Simulation summary

## solid Ga2(tBu)4(CH5N2)2 (CH5N2 has SMILES C[N-]N), molecular crystal, space group P21/c, 2 formula units per primitive cell, hypothetical packing copied from the Al analogue, an ordered model of a disordered crystal
rev-vdW-DF2 results
mean r(Ga–N): 2.031 Å
mean r(Ga–C): 2.030 Å
smallest intermolecular H–H separation: 2.27 Å
intermolecular d_min(C···H): 2.85 Å
smallest intermolecular C–C separation: 3.47 Å